## amorphous In-Ga-Zn oxide (In:Ga:Zn = 5:1:3), O atom (bonded to 3 In; 3.09 Å from the defect) at interstitial H (charge +1; as a hydroxyl; nearest metals In at 2.5 Å, In at 2.5 Å, In at 3.0 Å, In at 3.0 Å and In at 3.0 Å)
HSE06 on r2SCAN geometries results
remark: such values missed their lab check; a learned potential made the glass
¹⁷O QCC (C_Q): 6.64 MHz

## the aqueous equilibrium [VO2Cl(H2O)3] ⇌ [VO2Cl(OH)]⁻ + 2 H2O + H⁺
ωB97M-V/SMD//B3LYP-D4 with 12 explicit outer waters plus a DLPNO-CCSD(T) correction found without them results
remark: the same calculation in ωB97M-V/SMD missed its lab check; the method's mean absolute error on like measurements is 1.9 log units; a large T1 diagnostic
acid dissociation constant (pKa) at 25 °C: 2.1

## aqueous acid–base equilibrium [Cu(C3H2O4)(H2O)3] ⇌ H⁺ + [Cu(C3H2O4)(OH)(H2O)2]⁻, ligand, in any protonation state: malonate
ωB97M-V/C-PCM//B3LYP-D4 with no outer waters and a literature proton hydration energy results
remark: the same calculation in ωB97M-V/SMD missed its lab check
acid dissociation constant (pKa) at 25 °C: 7.3

## an extra Au atom in amorphous Ru50Ta50, relaxed from the largest voids, mean over sites
DFT-r2SCAN results
remark: this method missed its lab check; a learned potential made the glass; single hops understate the barrier to diffusion
lowest single-hop migration barrier: 1.44 eV

## bixbyite In2O3(111) ALD starting surface with 3.4 bridging hydroxyls (OH) per nm², reaction O-H* + O-InMe2* → (O)2InMe* + CH4 (later ligand exchange; following O-H* + InMe3 → O-InMe2* + CH4; the grafted In is bonded to one O and one OH of the surface), surface cell area 1.78 nm²
r2SCAN+rVV10 results
ZPE correction to E_a: -0.13 eV
zero-point energy correction to the reaction energy to the separated products: -0.07 eV

## splitting of Hf(NH2)I2* into HfI2* + NH2* on the mixed hafnium/nitrogen-terminated HfN(100) surface
rev-vdW-DF2 results
remark: this method puts whole depositions too far uphill; the program warned about an electronic state
reaction energy for separately adsorbed reactants and products: 0.65 eV

## amorphous In-Zn oxide (In:Zn = 1:5), O atom (bonded to 1 In and 3 Zn; 2.71 Å from the defect) at interstitial H (charge -1; as H on metal; nearest metals Zn at 1.7 Å, Zn at 1.9 Å, In at 2.5 Å, Zn at 2.6 Å and Zn at 2.7 Å)
DFT-r2SCAN results
remark: not checked against measurements; a learned potential made the glass; usually not the lowest form at this charge; without the cell's charged background, about 0.2 eV higher per unit of positive charge; with the core hole its sign may differ
initial-state ΔBE(O 1s) vs. the O mean in the defect-free film: 0.15 eV
defect-induced initial-state shift in the O 1s binding energy of the same atom: 0.01 eV

## BN in F-43m, Be on B's site, charge -1, no free-carrier scattering, 1e20 defects/cm³, 300 K, relaxation-time approximation
r2SCAN + T-matrix and Boltzmann transport results
remark: this method missed its lab check on dopants that give free carriers; the defect's scattering is probably a little low
phonon frequency f_50 at 50% of the accumulated κ_ph: 9.8 THz
phonon mean-free-path threshold below which 50% of heat conduction occurs: 290 nm

## amorphous InGaZnO_x (In/Ga/Zn molar ratio 10/1/1), O atom (bonded to 4 In; 3.04 Å from the defect) at an O vacancy (charge +2; the missing O was bonded to 3 In; nearest metals In at 2.3 Å, In at 2.3 Å, In at 2.5 Å, In at 3.1 Å and In at 3.2 Å)
DFT-r2SCAN results
remark: not checked against measurements; a learned potential made the glass; without the cell's charged background, about 0.2 eV higher per unit of positive charge; with the core hole its sign may differ
initial-state ΔBE(O 1s) vs. the O mean in the defect-free film: -0.04 eV
defect-induced initial-state shift in the O 1s binding energy of the same atom: 0.21 eV

## bare Ru(0001), reaction HfCp(NMe2)3 → C11H22HfN3* + H* (by C-H scission; HfCp(NMe2)3 = (cyclopentadienyl)tris(dimethylamido)hafnium) at a full inhibitor layer of C6H6 (bound by C6H6 → C6H6*; 2.5 per nm²), 1.57 nm² cell
rev-vdW-DF2//r2SCAN+rVV10 results
remark: not checked against measurements; the inhibitors move aside, over an unknown barrier
TS energy relative to separated reactants: 1.07 eV
E_TS − E_IS, with the adsorbed state as initial state (IS): 1.77 eV
ΔE_TS = E_TS(with inhibitor) − E_TS(without inhibitor), best site on each surface: 3.41 eV

## amorphous SiO2 surface with an OH density of 4.1 nm⁻², reaction [C5H9O2]* + Hf(NMe2)4 → NMe2* + [C5H9O2]Hf(NMe2)3 (Hf(NMe2)4 = tetrakis(dimethylamido)hafnium) at a full inhibitor layer of pivalic acid (bound by tBuCOOH + OH* → C5H9O2* + H2O; 2.8 per nm²), 10 Pa gas pressure, 1.45 nm² cell
transition-state theory on optB88-vdW//r2SCAN+rVV10 results
remark: not checked against measurements; an unconfirmed saddle; one patch of a glass that a learned potential made; the slab has a lower form; with estimated vibrations
base-10 logarithm of the unimolecular rate constant from the adsorbed state in s⁻¹ at 250 °C: -9.8

## wurtzite ZnO with Be on 25% of the cation sites, (0001) film at -3% biaxial strain, one quasi-random Zn36Be12O48 cell, single domain
DFT-PBEsol results
remark: the same calculation in r2SCAN+rVV10 missed its lab check; functionals disagree widely
d33,eff of a clamped film along the film normal: 0.91 pm/V

## the gas-phase dissociative ionization e⁻ + Y(OH)2 → Y(OH) + OH⁺ + 2 e⁻
CCSD(T)//ωB97X-D3(BJ) results
remark: not checked against measurements
thermochemical threshold E_th(0 K): 17.78 eV

## perovskite SrTiO3 with 1 V_Sr + 1 V_O per 8 f.u., lowest-energy configuration found, relaxed at zero stress, space group Cm, pseudocubic axes a ≤ b ≤ c, single domain, clamped, 0 K
DFT-PBEsol results
remark: the same calculation in r2SCAN+rVV10 missed its lab check; functionals disagree on whether it's polar; the cell is polar, so this may be a frozen ferroelectric's response; omits the quantum motion that keeps real SrTiO3 non-polar
orientationally averaged static dielectric constant: 135
static dielectric constant along a: 82.9
static permittivity ε_b: 82.9
c-axis static κ: 238

## m-HfO2, hafnium-site manganese (Mn_Hf), lowest formation energy configuration for each q
DFT-r2SCAN results
remark: the supercell may bias an open shell's anisotropy; not checked against measurements
P_min (q = 0), lowest principal value of the elastic dipole tensor P_ij (P > 0 for expansion): -16.4 eV
middle principal value of the elastic dipole tensor P_ij at q = 0 (positive = expands the crystal): -6.1 eV
maximum eigenvalue of the elastic dipole tensor P_ij for q = 0 (positive = expansive): -0.9 eV

## 2H-phase WS2 (P63/mmc) with 4.17% Ta-for-W substitution (dopant concentration 7.7×10²⁰ cm⁻³), layered bulk crystal, periodic neutral dopants, pristine r2SCAN+rVV10 cell, no SOC
r2SCAN on r2SCAN+rVV10 geometries results
remark: not checked against measurements
Fermi level position below the valence band maximum of the undoped host at the same hole concentration with a jellium background: 0.423 eV

## barium-doped ZrO2, monoclinic P21/c polymorph, 3.12% cation-site substitution, 1.56% of O sites vacant as compensation, film constrained in plane to the (001) net of the polar phase, biaxially strained by +3%, own lowest-energy orientation, alloy modeled by one Zr31BaO63 SQS
DFT-r2SCAN results
remark: not checked against measurements
mean static relative permittivity at constant strain: 21.1
clamped out-of-plane static permittivity, with the long and twofold axes both in the film plane: 22.7
average high-frequency dielectric constant ε_∞: 4.81
lowest eigenvalue of the clamped static dielectric tensor: 18.1
intermediate principal value of the clamped static dielectric tensor: 22.4
largest principal low-frequency dielectric constant, clamped (fixed strain): 23.0

## the reaction SiHBr3* → SiBr3* + H* on Si-terminated TaSi2(10-12)
optB88-vdW//rev-vdW-DF2 results
remark: the same calculation in rev-vdW-DF2 missed its lab check; the saddle is mainly another motion than the bond's breaking
activation barrier relative to the adsorbed reactant: 0.14 eV
transition-state energy relative to the gas-phase reactant: -0.48 eV

## an adlayer of N(CH3)2 on Al-terminated Al3Ti(110), 1.4 nm² cell
RPBE//rev-vdW-DF2 results
remark: not checked against measurements
ΔE_f per adsorbate at θ = 0.7 nm⁻² (ref. CH4(g), NH3(g), H2(g)): 1.78 eV
ΔE_f per adsorbate at θ = 1.4 nm⁻² (ref. CH4(g), NH3(g), H2(g)): 1.79 eV
ΔE_f per adsorbate at θ = 2.1 nm⁻² (ref. CH4(g), NH3(g), H2(g)): 1.84 eV
ΔE_f per adsorbate at θ = 2.9 nm⁻² (ref. CH4(g), NH3(g), H2(g)): 1.94 eV
ΔE_f per adsorbate at θ = 3.6 nm⁻² (ref. CH4(g), NH3(g), H2(g)): 2.06 eV
ΔE_f per adsorbate at θ = 4.3 nm⁻² (ref. CH4(g), NH3(g), H2(g)): 2.18 eV

## amorphous indium gallium oxide with an atomic In:Ga ratio of 2:1, Ga atom (bonded to 5 O at 1.90 to 2.04 Å), pristine, quenched model 2
r2SCAN with semicore states results
remark: such values missed their lab check; a learned potential made the glass
⁷¹Ga quadrupole coupling constant (C_Q): 21.0 MHz

## otherwise hydrogen-saturated 2×1 silicon (001) surface, band of the symmetric Si-H stretch of SiH3 bonded to Ge (one mode per cell) at the reacting site after the step SiH4(g) → SiH3* + H* (at the two atoms of one dimer (bare Si and bare Ge)), 2.4 nm² supercell
DFT-PBEsol results
remark: not checked against measurements; the product may have lower forms; rough, from few k-points
sum of the two in-plane components of the infrared intensity per cell: 38 km/mol

## amorphous Ta2O5 surface with an OH density of 4.7 nm⁻², HfI4 adsorbed, 10 Pa gas pressure, 1.27 nm² cell
transition-state theory on optB88-vdW//r2SCAN+rVV10 results
remark: not checked against measurements; includes a surface proton's move; one patch of a glass that a learned potential made; the slab has a lower form
log10 of the equilibrium fractional coverage of the molecular (non-dissociated) precursor state at 250 °C, ignoring its reactions: 0.0

## [Fe(CH4N2S)(H2O)5]³⁺ dissolved in water, octahedral, sextet, ligand bound by 1 S; ligand, in any protonation state: thiourea
ωB97M-V/SMD//B3LYP-D4 with no outer waters results
Wiberg index of the iron–sulfur bond to the ligand: 0.63
min. Fe–O(aqua) Wiberg bond order (WBO): 0.18
largest Wiberg index between iron and any aqua ligand: 0.25

## 4-layer MoSe2 with AbA BcB AbA BcB stacking, atomic planes listed from the bottom, A/B/C for anions and a/b/c for cations
r2SCAN+rVV10 results
remark: not checked against measurements
change in average atomic-site electrostatic potential from layer 1 to layer 2 (numbered from the bottom up): -38.5 mV
transferred electron density Δn from layer 1 (lower) to layer 2 (upper): 1.42 ×10¹² cm⁻²
change in average atomic-site electrostatic potential from layer 2 to layer 3 (numbered from the bottom up): 46.0 mV
transferred electron density Δn from layer 2 (lower) to layer 3 (upper): -1.54 ×10¹² cm⁻²
change in average atomic-site electrostatic potential from layer 3 to layer 4 (numbered from the bottom up): -53.9 mV
transferred electron density Δn from layer 3 (lower) to layer 4 (upper): 1.57 ×10¹² cm⁻²

## bare W(110), reaction MoCl5 → MoCl4* + Cl* at a full inhibitor layer of bis(dimethylamino)dimethylsilane (bound by SiMe2(NMe2)2 → SiC4H12N* + C2H6N*; 1.3 per nm²), less one molecule per cell,, 1.48 nm² cell
r2SCAN+rVV10 results
Bader charge of the reacting Mo atom at the transition state: 1.02 e
Bader charge of the reacting Cl atom at the transition state: -0.62 e

## reaction Al(CH3CH(CH2)CH3)* → Al* + CH3CH(CH2)CH3* on Al-terminated θ-CuAl2(001)
rev-vdW-DF2 results
remark: this method puts whole depositions too far uphill
reaction energy for separately adsorbed reactants and products: -0.18 eV

## SiCl2OC(CH3)(CHC(CH3)(O)) on an IrSi(011) surface with an outermost Si layer (Miller indices for b < a < c)
rev-vdW-DF2 results
remark: this method missed its lab check; some starts fell apart, so it may be short-lived
formation energy w.r.t. CH4(g), H2O(g), SiH4(g), HCl(g) and H2(g): 0.43 eV

## pristine am-InGaZnO4 surface, Cl atom (bonded to Si; one of 2 alike) of intact adsorbed SiHCl3, θ = 0.86 nm⁻²
r2SCAN+rVV10 results
remark: one small patch, and a learned potential made the glass; partly dissociated, with a bond stretched by over 18%; at best metastable, as a reacted form is lower
r(Cl-Si): 2.02 Å
z coordinate relative to the highest non-hydrogen atom of the slab without adsorbate: 1.3 Å

## the gas-phase dissociative ionization e⁻ + VO → V⁺ + O + 2 e⁻
B2GP-PLYP-D3(BJ)//ωB97X-D3(BJ) results
remark: not checked against measurements
thermochemical threshold E_th(0 K): 13.12 eV

## amorphous In-Ga-Zn oxide (In:Ga:Zn = 1:2:1), In atom (with a share of the trapped electrons; neighbours O at 2.16, 2.34, 2.40 and 2.64 Å; nearest metal Ga at 2.94 Å; 2.52 Å from the defect) at an O vacancy holding one H (charge -1; as H on metal; the missing O was bonded to 1 In and 2 Ga; nearest metals Ga at 1.9 Å, In at 2.5 Å, Ga at 2.7 Å, In at 3.0 Å and In at 3.6 Å)
r2SCAN ΔSCF results
remark: not checked against measurements; a learned potential made the glass; metals trap two of the electrons, and in HSE06 such forms are almost never as stable as charge +1; includes a lasting rearrangement of the glass; without the cell's charged background, about 0.2 eV higher per unit of positive charge
XPS chemical shift ΔE_b of the In 3d level relative to its mean in the defect-free film: -0.73 eV

## β-Si3N4(0001) surface with 6.0 NH2/nm² and 6.0 NH/nm², reaction N-H* + Si(OEt)4 → N-Si(OEt)3* + EtOH (first ligand exchange), surface cell area 1.50 nm²
ωB97M-V//r2SCAN+rVV10 results
remark: r2SCAN+rVV10 missed its lab check on barriers; a higher saddle may lie on the way
surface reaction barrier from the adsorbed reactant, E_act: 1.29 eV
transition state energy with respect to the isolated reactants: 0.40 eV
E_b,rev referenced to the adsorbed products: 0.91 eV
overall reaction barrier, maximum energy rise from any state to a subsequent state, including product desorption: 1.29 eV

## the gas-phase reaction WF6 + SiH3OSiOSiH3 → W(SiF(OSiH3)2)F5, second reactant: a molecular model of a twofold Si, which is a silylene; surface modeled: silica
ωB97X-D3(BJ) results
tungsten–fluorine distance across the broken bond in the product: 3.44 Å
product Mayer bond order for the broken tungsten–fluorine bond: 0.00
new W–Si bond length in the product: 2.55 Å
Mayer bond order of the new W-Si bond in the product: 0.86
new Si–F bond length in the product: 1.58 Å
Mayer bond order of the new Si-F bond in the product: 1.22